We ran r²SCAN on interstitial N paired with W substituting for Al in cubic Al [#225] (supercell of 108 sites, d_pair = 2.08 Å, no host neighbors in common, CN(N–Al) = 3) and found that its shortest N-Al distance is 1.82 Å.